DFT results

Compound	Space group	System	Theory	Formation energy E_f [eV]
ordered Cd0.2Mg0.8S	Cm, monoclinic	neutral S vacancy (site 4 of 5), pure-element reservoirs, 30-atom supercell	DFT-PBEsol	3.53